Calculated properties

Within r²SCAN, Cd4SnTe5 (space group I4/mmm) (lattice fixed to that of Ca4SnTe5) is found to have a mean nearest-neighbour distance of 3.142 Å and a ⟨d⟩ from the Cd site to its 6 NNs of 3.190 Å. Within GGA-PBEsol, Ir3Si (space group P4/mmm) is found to have a cell volume per atom of 13.5 Å3/atom. Within GGA-PBEsol, NaTbO2 (space group I41/amd) (-0.5% (001) biaxial strain) is found to have a lowest zone-center optical phonon frequency (negative if imaginary) of 73.34 cm-1. Hf2FeCu (space group Fm-3m) was studied in HSE (remark: without LO-TO splitting), where its ω_max(Γ) equals 170 cm-1. NaFeO6Cl (space group P312) was studied in TASK, where its highest spin moment of any atom equals 1.991 μ_B. SnSi3 (space group Cmcm) was studied in GFN1-xTB (tight binding), where its cell volume per atom equals 23.8 Å3/atom. Within HSE06+D3(BJ), Mo2SeTe3 (space group Pm) (uniaxial strain ∥ [100]: +1.5%) is found to have a cell volume per atom of 22.4 Å3/atom. Within BLYP, FeBi2 (space group Pnnm) is found to have a D(E) averaged from about 0.2 eV below to about 0.2 eV above E_F of 0.817 states/eV per atom, a spin polarization ratio near the Fermi energy of -40.49 % and a highest spin moment of any atom of 1.755 μ_B. Within HSE, Sr2NiCuSb2 (space group P-6m2) (-1.2% (0001) biaxial strain) (remark: without LO-TO splitting) is found to have an ω_max(Γ) of 217 cm-1. A15 V3Au (+2.4% (001) biaxial strain) was studied in MACE-MPA-0 (machine-learned potential), where its lowest zone-center optical phonon frequency (negative if imaginary) equals 68.90 cm-1. Within PET-MAD-S 1.6+D3(BJ) (machine-learned potential), LaFBr2 (space group P63/mmc) (uniaxial strain ∥ [11-20]: +0.75%) is found to have an E(ε) − E(0) of 0.338 meV/atom and a uniaxial stress (tension positive) of 0.561 GPa. Pb5SSe4 (space group C2/m) was studied in LDA, where its cell volume per atom equals 26.5 Å3/atom. BaInO6I (space group P312) was studied in GAM, where its bulk modulus equals 77 GPa. RuRh (space group I41/amd) was studied in LDA, where its calculated band-gap energy equals 0.00 eV. Within LDA, Y3PdGa2 (space group P4/mmm) is found to have a D(E) averaged from about 0.2 eV below to about 0.2 eV above E_F of 0.497 states/eV per atom. YScN2 (space group Pmmn) was studied in GGA-PBEsol, where its calculated band-gap energy equals 0.00 eV.